Within DFT (r2SCAN), SrCu2Sn2Bi4 [No. 1] is found to have a formation energy of -0.20 eV per atom.

Within r2SCAN+rVV10, SrAg2F4 [No. 139] is found to have a formation energy of -2.47 eV per atom.

Within r2SCAN+rVV10, YScHfSe5 [No. 36] is found to have a formation energy of -1.83 eV per atom.

Sc7Zr2S11 [No. 12] was studied in r2SCAN+rVV10, where its formation energy equals -2.16 eV per atom.

Mn2CoAl [P42/mnm] was studied in DFT (r2SCAN), where its formation energy equals -0.28 eV per atom.

Within r2SCAN+rVV10, CrSn3P4 [No. 123] is found to have a formation energy of -0.06 eV per atom.

Within DFT (r2SCAN), Zr9C [No. 63] is found to have a formation energy of -0.17 eV per atom.

Within DFT (r2SCAN), Mo [P4132] (no spin) is found to have a formation energy of 0.36 eV per atom.

Ag2Pt3S4 [No. 14] was studied in r2SCAN+rVV10, where its formation energy equals -0.37 eV per atom.

ZrSnGe2 [Pmm2] was studied in DFT (r2SCAN), where its formation energy equals -0.36 eV per atom.

Na3Zn2P3 [No. 2] (nonmagnetic calculation) was studied in DFT (r2SCAN), where its formation energy equals -0.51 eV per atom.

Within DFT (r2SCAN), Sr3Nb2CS4 [No. 149] is found to have a formation energy of -1.74 eV per atom.